At the r2SCAN meta-GGA level, CuPt<sub>7</sub>Ge<sub>2</sub> (space group I4/mmm) shows a reflectance (450 nm) of 59 %, a reflectance (550 nm) of 60 %, a reflectance (633 nm) of 61 % and a reflectance (650 nm) of 61 %.